Simulation summary

Task: estimate the rev-vdW-DF2 result for thorium nitride iodide (space group P4/nmm, tetragonal).
Answer: average volume per atom 26 Å3/atom

Task: estimate the r²SCAN result for SnIrLi<sub>2</sub> (space group F-43m, cubic).
Answer: average volume per atom 15 Å3/atom